Computed values

According to optB88-vdW, the (110) surface of HfZrN2 [P4/mmm] (9.0 Å film) has a workfunction of 2.43 eV.

According to DFT (PBEsol), the (11-20) surface plane of rhombohedral LiCdO2 [R-3m] (film 4.8 angstroms in thickness) has a workfunction of 5.43 eV.

At the DFT (r2SCAN) level, the (110) surface plane of tetragonal molybdenum monoboride (MoB) [I41/amd] (film 4.4 angstroms in thickness) shows a workfunction of 4.69 eV.

According to DFT-LDA, the (110) surface of ZrPtSi [F-43m] (6.4 Å film) has a workfunction of 3.81 eV.

According to DFT (PBEsol), the (010) surface plane of orthorhombic Ti2SO [Imm2] (film 12.2 angstroms in thickness) (remark: doubtful: the cells may differ in a second way, such as a distortion that only some of them made, so their differences needn't come from the stated change) has a workfunction of 3.64 eV.

According to DFT (PBE), the (11-20) surface plane of rhombohedral LaY [R3m] (film 3.7 angstroms in thickness) has a workfunction of 2.75 eV.

According to DFT (r2SCAN), the (100) surface plane of orthorhombic IrNiSi2 [Pmn21] (film 5.2 angstroms in thickness) has a workfunction of 4.88 eV.

At the DFT (PBEsol) level, the (100) surface plane of tetragonal indium bismuthide (InBi) [P4/nmm] (film 7.4 angstroms in thickness) shows a workfunction of 4.09 eV.

According to DFT (PBE), the (010) surface plane of orthorhombic CoWP [Pnma] (film 5.6 angstroms in thickness) has a workfunction of 4.84 eV.

According to WC, the (11-20) surface of PtAu [P-6m2] (8.3 Å film) has a workfunction of 5.25 eV.

According to DFT (PBEsol), a (001) thin film of nickel monosilicide (NiSi) (thickness ~8 Å, Al replacing the outermost Si atoms) has a workfunction of 4.17 eV.

According to DFT (PBEsol), the (100) surface of TiNiSi2 [Pmn21] (5.7 Å film) has a workfunction of 4.48 eV.